{"compound": "amorphous In-Ga-Zn-O (In:Ga:Zn = 1:3:2)", "system": "O atom (bonded to 2 Ga and 1 Zn; 2.62 Å from the defect) at interstitial H (charge -1; as H on metal; nearest metals Ga at 1.8 Å, Zn at 1.8 Å, Zn at 2.8 Å, In at 2.9 Å and Ga at 3.1 Å)", "method": "LAK on r2SCAN geometries", "remark": "such values missed their lab check; a learned potential made the glass; usually not the lowest form at this charge", "¹⁷O quadrupolar coupling constant C_Q [MHz]": 4.30}
{"compound": "Sb segregated to the coincidence interface between Mo(110) and Ru(0001)", "system": "one solute per 1.05 nm² of interface, lattice-matched at 15:16 surface cells with a 24.7° twist, mismatch strain of 3% and 0.9% taken up by Ru", "method": "DFT-r2SCAN", "remark": "this method missed its lab check; an idealized interface, with no sites tried inside the Ru", "ΔW_sep per solute atom (Rice-Wang), solute on the Ru fracture surface, negative for embrittlement [eV]": -2.09, "change in ideal work of separation per area, solute remaining on the Ru surface [J m⁻²]": -0.32}
{"compound": "NiAl (CsCl prototype), Σ3 (111)[1-10] symmetric tilt grain boundary, Zn on Al site", "system": "substitutional at the most compressed Al site, one solute per 0.57 nm²", "method": "DFT-r2SCAN", "remark": "not checked against measurements", "E_seg relative to a substitutional site in bulk NiAl (negative if bound) [eV]": 0.01}
{"compound": "pristine am-Al2O3 surface", "system": "Cl atom (bonded to Zr; 3.9 Å above the adsorbate-free surface's top heavy atom) of intact adsorbed ZrCl4, adsorption density 0.90 nm⁻²", "method": "r2SCAN ΔSCF on r2SCAN+rVV10 geometries", "remark": "not checked against measurements; one small patch, and a learned potential made the glass; at best metastable, as a reacted form is lower", "Cl 2p3/2 binding energy shift relative to Cl bonded to Zr in gas-phase ZrCl4 [eV]": -1.89, "initial-state component of the Cl 2p3/2 binding energy shift with respect to Cl bound to Zr in gaseous ZrCl4 [eV]": -1.01, "final-state effect on the Cl 2p3/2 core-electron binding energy shift from Cl bonded to Zr in gaseous ZrCl4 [eV]": -0.88}
{"compound": "the reaction HCOOH* → COOH* + H* on Mo(321) precovered with 1.2 PhEt per nm²", "system": "1.67 nm² cell, PhEt: ethylbenzene", "method": "optB88-vdW//rev-vdW-DF2", "remark": "the same calculation in rev-vdW-DF2 missed its lab check on clean surfaces' barriers; any barrier to entering the layer is left out", "transition-state energy relative to the gas-phase reactant [eV]": -1.43}
{"compound": "a Ga vacancy with added H near the interface of Al2O3 on GaN(0001)", "system": "0.8 Å into the GaN from interface 1, the Ga face, (0001), of GaN against Al2O3", "method": "DFT-r2SCAN", "remark": "one site in one model; includes a wider rearrangement of the stack; not checked against measurements", "E_bind of H (isolated-atom reference, positive = stable against loss of the atom), same charge -2 with and without the atom [eV]": 4.79, "H binding energy relative to the gas-phase atom (positive when bound, electron chemical potential at the GaN CBM) [eV]": 4.10}
{"compound": "amorphous Ga-Zn oxide (Ga:Zn = 5:1)", "system": "O atom (bonded to 3 Ga; 2.82 Å from the defect) at an O vacancy (charge 0; the missing O was bonded to 2 Ga and 1 Zn; nearest metals Ga at 1.4 Å, Ga at 1.6 Å, Zn at 2.3 Å, Ga at 2.8 Å and Ga at 3.2 Å)", "method": "DFT-r2SCAN", "remark": "not checked against measurements; a learned potential made the glass; with the core hole its sign may differ", "initial-state contribution to the O 1s binding energy shift from the average over O atoms in the defect-free film [eV]": 0.07, "initial-state contribution to the O 1s binding energy shift, referenced to the same atom with no defect present [eV]": -0.16}
{"compound": "amorphous In-Ga-Zn oxide (In:Ga:Zn = 1:4:1)", "system": "O atom (bonded to 1 In and 2 Ga; 3.36 Å from the defect) at an O vacancy (charge +2; the missing O was bonded to 2 Ga and 1 Zn; nearest metals Ga at 1.9 Å, Zn at 2.1 Å, Ga at 2.6 Å, Ga at 3.4 Å and Ga at 3.4 Å)", "method": "LAK on r2SCAN geometries", "remark": "such values missed their lab check; a learned potential made the glass; includes a lasting rearrangement of the glass", "¹⁷O quadrupolar coupling constant C_Q [MHz]": 4.27}
{"compound": "cubic Y2O3", "space_group": "Ia-3", "system": "N incorporated on the O sublattice, charge +4, C1 symmetry, atom: the defect's N, with 2 O and 4 Y as neighbours", "method": "DFT-r2SCAN", "ω_E (stiffest axis, all other atoms clamped) [cm⁻¹]": 868, "second-highest vibrational wavenumber from the single-atom partial Hessian (all other atoms frozen) [cm⁻¹]": 726, "single-atom vibrational frequency in the softest direction with all other atoms frozen [cm⁻¹]": 205}
{"compound": "transition state of the gas-phase reaction Ru(C2H5)Cp(CO)2 + SiH3NHSiH3 → Ru(N(SiH3)2)Cp(CO)2 + C2H6", "system": "singlet path, step 1 of 2; second reactant: a molecular model of an imide bridge; surface modeled: silicon nitride", "method": "ωB97X-D3(BJ)", "H-C bond distance (bond that forms during the reaction) [Å]": 1.26, "MBO of the H–C bond that forms in the reaction": 0.51}
{"compound": "the gas-phase dissociation Cr(CO)4(N2)⁺ → Cr(CO)3(N2)⁺ + CO", "method": "ωB97M-V//ωB97X-D3(BJ)", "remark": "not checked against measurements; far from the other functionals; the double hybrid and the other functionals disagree; a ground state's spin is unsure", "fragmentation energy at 0 K [eV]": 0.47}
{"compound": "reaction [Sn(C2HO4)(H2O)3]⁺ ⇌ [Sn(C2O4)(H2O)2] + H2O + H⁺ in aqueous solution", "system": "ligand, in any protonation state: oxalate", "method": "ωB97M-V/SMD//B3LYP-D4 with no outer waters and a literature proton hydration energy", "remark": "this method missed its lab check; the method's mean absolute error on like measurements is 4.1 log units", "−log₁₀ K_a (T = 25 °C)": -7.0, "standard Gibbs free energy change for the reaction at 25 °C [kJ/mol]": -40.0}
{"compound": "non-crystalline Ta2O5 carrying 4.7 OH per nm² of surface", "system": "surface Ta atom (bonded to 5 O, and to O of the adsorbate; 3.8 Å below the adsorbate-free surface's top heavy atom) beside intact adsorbed MeOH, adsorption density 0.79 nm⁻²", "method": "HSE06 ΔSCF on r2SCAN+rVV10 geometries", "remark": "its lab check passed, but had no case like this; one small patch, and a learned potential made the glass; the surface is metastable, as it has a lower form; its calibration, in a metal, may not carry over; less sure for a transition metal in a compound", "Ta 4f7/2 binding energy (referenced to the vacuum level of the adsorbate-free surface, calibrated to one measured line) [eV]": 30.95}
{"compound": "amorphous InGaO_x (In/Ga = 1/2)", "system": "In atom (bonded to 5 O; 3.42 Å from the defect) at an O vacancy holding one H (charge -1; as H on metal; the missing O was bonded to 2 In and 1 Ga; nearest metals In at 1.6 Å, Ga at 1.8 Å, In at 2.5 Å, Ga at 3.1 Å and Ga at 3.3 Å)", "method": "LAK on r2SCAN geometries", "remark": "such values missed their lab check, which had only other elements; a learned potential made the glass; metals trap two of the electrons, and in HSE06 such forms are almost never as stable as charge +1", "QCC C_Q for In-115 [MHz]": -217}
{"compound": "low-cristobalite SiO2(101) (single-silanol coverage: 4.9 nm⁻²)", "system": "band of the O-H stretch of hydrogen-bonded OH bonded to Ge (the higher in wavenumber of 2 such; one mode per cell) at the reacting site after the step Ge-O-H* + Hf(NMe2)4 → Ge-O-Hf(NMe2)3* + HNMe2 (earlier: GeCl4 binds at O-H and loses Cl as HCl, then H2O replaces the grafted group's Cl with OH, releasing HCl (three times)), cell area 1.6 nm²", "method": "rev-vdW-DF2", "remark": "such values missed their lab check in r2SCAN+rVV10; the product may have lower forms", "ν̃_harm [cm⁻¹]": 3245}
{"compound": "beta-Ga2O3", "space_group": "C2/m", "system": "Ca on Ga's site next to a vacancy of O, charge 0, spin 1/2, on the O site with 3 Ga at a mean 1.91 Å and the Ga site with 6 O at a mean 2.00 Å, about C1 symmetry, nucleus: O with 3 Ga at 1.85 to 1.97 Å, 1.85 Å from the atom with the most spin", "method": "r2SCAN on HSE06 geometries", "remark": "this charge is never the stable one; in a test radical the isotropic part was over 25% off the all-electron value", "¹⁷O hyperfine coupling (A_xx + A_yy + A_zz)/3 [MHz]": -61.7, "A_dip(¹⁷O) (A∥ = A_iso + 2A_dip) [MHz]": -11.3}